## slab model of the monoclinic Hf₀.₅Zr₀.₅O₂ (110) surface (P21/c, free-standing, 8 cation layers), alternating Hf/Zr layers, NH substituted for O at 1 site(s) per 38 Å² cell on each side
r2SCAN+rVV10 results
remark: not checked against measurements; sensitive to the arrangement of H
mean bond length in cation layer 1 (counted from the face with the higher vacuum level): 2.083 Å
mean bond length in cation layer 2 (counted from the face with the higher vacuum level): 2.134 Å
mean bond length in cation layer 3 (counted from the face with the higher vacuum level): 2.127 Å
mean bond length in cation layer 4 (counted from the face with the higher vacuum level): 2.131 Å
mean bond length in cation layer 5 (counted from the face with the higher vacuum level): 2.131 Å
mean bond length in cation layer 6 (counted from the face with the higher vacuum level): 2.127 Å

## a free-standing (101) film of 5 cation layers cut from tetragonal (P42/nmc) ZrO2, indexed on a 3.6 × 3.6 × 5.2 Å cell, with 1 NH3 taken up on each face per 45 Å² cell
r2SCAN+rVV10 results
remark: not checked against measurements
mean bond length in cation layer 1 (counted from the surface, mean of both faces): 2.144 Å
mean bond length in cation layer 2 (counted from the surface, mean of both faces): 2.154 Å
mean bond length in cation layer 3 (counted from the surface, mean of both faces): 2.158 Å

## slab model of the monoclinic HfO₂ (010) surface (P21/c, free-standing, 6 cation layers), 1 × 3 O removed and 1 × 2 N added per 26 Å² of each surface
r2SCAN+rVV10 results
remark: not checked against measurements
mean bond length in cation layer 1 (counted from the surface, mean of both faces): 2.058 Å
mean bond length in cation layer 2 (counted from the surface, mean of both faces): 2.134 Å
mean bond length in cation layer 3 (counted from the surface, mean of both faces): 2.124 Å

## 4-cation-layer unsupported (100) slab of anatase TiO₂ (space group I41/amd), no adsorbates
r2SCAN+rVV10 results
remark: not checked against measurements
mean bond length in cation layer 1 (counted from the surface, mean of both faces): 1.880 Å
mean bond length in cation layer 2 (counted from the surface, mean of both faces): 1.942 Å